Calculated properties

crystal & system & theory & remark & surface stress along the cell's 2.88 Å edge (positive if tensile) [N/m] & surface stress perpendicular to the cell's 2.88 Å edge (positive if tensile) [N/m] & magnitude of the shear surface stress along the cell's 2.88 Å edge [N/m] \\
\hline
free-standing rutile (P42/mnm) GeO$_{2}$(110) slab with 4 cation layers & bare & r2SCAN+rVV10 & not checked against measurements & 4.78 & -1.22 & 0.00 \\